DFT results

Task: estimate the r2SCAN meta-GGA result for Ba2NiMnO6 in R-3m (remark: the magnetic order is undecided).
Answer: largest atomic moment 2.20 μB, magnetisation 0.28 T, size of the spin polarisation at Fermi level 100 % and lead of parallel spins over the best other order 2 meV per magnetic atom

Task: estimate the r2SCAN meta-GGA result for Co2NbO6 in P42/mnm.
Answer: largest atomic moment 0.33 μB, magnetisation 0.13 T, size of the spin polarisation at Fermi level 100 % and lead of parallel spins over the best other order 24 meV per magnetic atom

Q: What does r2SCAN+U give for VMnSm2O6 in P2_1/c (remark: 4f moments left out)?
A: The largest atomic moment is 4.12 μB, the magnetisation is 0.00 T and the lead of parallel spins over the best other order is -2 meV per magnetic atom.

Q: What does r2SCAN+U give for Cs3CoO4 in C2/m (remark: the magnetic order is undecided)?
A: The largest atomic moment is 2.83 μB, the magnetisation is 0.03 T and the lead of parallel spins over the best other order is 0.0 meV per magnetic atom.